DFT results

With HLE17, we obtain for cubic NiHoSb (space group F-43m) (at the r²SCAN equilibrium geometry) (remark: 4f levels left out) a calculated least direct gap of 1.07 eV.
With HSE06, corrected for spin-orbit coupling, we obtain for La2O2Te (space group I4/mmm) a calculated least direct gap of 2.76 eV.